PBE predicts that a neutral lithium-on-manganese antisite (Li_{Mn}) in tetragonal lithium manganese niobium oxide LiMnNbO4 [P4322] (periodic cell with 28 atoms) has a mean outward displacement of first-shell atoms from the defect site of 0.032 Å and a largest atomic shift in the host crystal of 0.194 Å.
RPBE+D3 gives a (11-20)-oriented surface of rhombohedral intermetallic Li4Mg2AuGa [R3m] (thickness t = 4.6 Å) (remark: doubtful) a DOS within ~0.2 eV of EF of 0.308 states/eV per atom.
PBEsol gives Nb4ZnAg2Al6Si3 [Pmm2] a heat of formation of -0.32 eV atom⁻¹.
PBEsol gives a (11-20)-oriented surface of rhombohedral indium gold antimonide InAuSb2 [R3m] (thickness t = 6.8 Å) an ionisation energy of 4.15 eV.
PBE0@PBE predicts that monoclinic In6 S1 Se5 [Cm] has a computed minimum direct energy gap of 1.627 eV.
GFN1-xTB (tight binding) gives TaNbMoWSe8 [Pmm2] a DOS within ~0.4 eV of EF of 0.471 states/eV per atom, a max. Γ phonon freq. (computed cell) of 292.5 1/cm and a formation energy referenced to the Pmm2 phases of TaNbW2Se8 and TaNbMo2Se8 of -0.802 meV atom⁻¹.
revPBE gives a (111)-oriented surface of cubic intermetallic AuSn2 [Fm-3m] (thickness t = 11.5 Å) (remark: doubtful) a DOS within ~0.2 eV of EF of 0.400 states/eV per atom.
PBEsol predicts that the (001) surface of C49 HfSi2 [Cmcm] (7.3 Å film) has a DOS within ~0.2 eV of EF of 0.355 states/eV per atom.